Simulation summary

According to r²SCAN, HfZrTi2Si2 (space group Cm, monoclinic) has a mean distance from the Ti site to its 15 nearest neighbours of 3.091 Å.